{"formula": "Pt4GeSi3", "sg": "Cmc21", "xc": "PET-OMAD-S (machine-learned potential)", "volume [Å³/atom]": 15.2}
{"formula": "α-TiO", "sg": "C2/m", "case": "+2% biaxial strain in the (001) plane", "xc": "SevenNet-l3i5 (machine-learned potential)", "energy relative to the unstrained cell [meV/atom]": 7.223, "mean in-plane stress, positive in tension [GPa]": 5.244}
{"formula": "As4Mo3Ta", "sg": "P-6m2, hexagonal", "case": "uniaxial strain ∥ [0001]: +2%", "xc": "PET-MAD-S 1.6 (machine-learned potential)", "volume [Å³/atom]": 16.6}
{"formula": "VCl2", "sg": "C2/m", "xc": "LDA", "calculated band gap [eV]": 0.96}